DFT results

formula	symmetry	system	theory	remark	result
trigonal Br2 I4 Sn3	No. 164	-	vdW-DF-cx	doubtful: it includes the strain energy of another functional's geometry	formation energy -1.0 eV/atom
TaPd2Au	I4/mmm	on the lattice of TaPd2Cu	r2SCAN	-	B_0 332 GPa
Ga5N2Sb3	Cm	-	WC	-	computed bandgap 0.0 eV
rhombohedral Al1 Ga2 La1 Ni4	No. 166	-	SevenNet-0 (machine-learned potential)	without LO-TO splitting	highest optical phonon frequency at Γ 361 cm⁻¹
monoclinic C3 La2 W2	No. 12	-	vdW-DF2	-	electronic DOS in a window of about ±0.2 eV centered on the Fermi energy 0.402 states/eV per atom
orthorhombic cadmium tin arsenide (CdSnAs2)	No. 40	-	GAM	-	mean atomic volume 31 Å^3/atom
monoclinic Pt6 Si1 Sr2	No. 12	+3% [100] uniaxial strain	MACE-MPA-0 (machine-learned potential)	-	strain energy 6.551 meV per atom; uniaxial stress (tension positive) 3.608 GPa
cubic In3 Mn1 Sr1	No. 221	-1% [001] uniaxial strain	r2SCAN	-	largest local spin magnetic moment μ_spin 3.147 μB; strain energy 1.146 meV per atom; uniaxial stress (tension positive) -1.325 GPa